| Formula | Space group | Functional | Result |
|---|---|---|---|
| YCd₃ | Fm3̄m | GGA-PBEsol | electronic DOS in a window of about ±0.2 eV centered on the Fermi energy 0.325 states/eV per atom; average band velocity magnitude at EF 8.181 10⁵ m/s; Hill-averaged shear modulus GH 26.66 GPa; VRH Young's modulus 70.87 GPa; elastic constant C11 87.42 GPa; elastic constant C12 59.94 GPa |
| WIn2B2 | Imm2 | GGA-PBE | electronic DOS in a window of about ±0.2 eV centered on the Fermi energy 0.328 states/eV per atom |